First-principles data

Compound	Case	Theory	Remark	Quadrupole coupling C_Q of ⁶⁷Zn [MHz]
amorphous InGaZnO4 of low density (5.24 g/cm³)	Zn atom (bonded to 4 O; 3.07 Å from the defect) at an O vacancy (charge 0; the missing O was bonded to 2 Ga and 1 Zn; nearest metals Ga at 1.5 Å, Ga at 1.6 Å, Zn at 1.9 Å, Zn at 3.1 Å and Ga at 3.7 Å)	LAK on r2SCAN geometries	such values missed their lab check; a learned potential made the glass	29.5